Calculated properties

fluorine-terminated m-HfO2(001) with a bridging F density of 7.6 nm⁻², Cl atom (in Cl3Si; bonded to Si; one of 2 alike) of reacted SiCl4 (split into Cl3Si (on Hf and O) and Cl (on Hf)), coverage 0.95 per nm² / HSE06 ΔSCF on r2SCAN+rVV10 geometries (remark: not checked against measurements; one of several forms of this termination; the surface is metastable, as it has a lower form; other products may be lower) / Cl 2p3/2 binding energy shift relative to Cl bonded to Si in gas-phase SiCl4 -1.06 eV